| formula | space group | theory | remark | result |
|---|---|---|---|---|
| orthorhombic NiP3Si2 | No. 44 | r2SCAN | - | pressure shift rate of the highest-frequency vibrational mode 6.2 cm-1/GPa; γi of the highest-frequency mode 1.39; lowest mode gamma of vibrations at 50 cm-1 or higher -0.8; K 115 GPa |
| monoclinic P2S7 | No. 14 | r²SCAN+rVV10 | without LO-TO splitting | highest phonon wavenumber at q = 0 (without LO–TO splitting) 706 cm^-1 |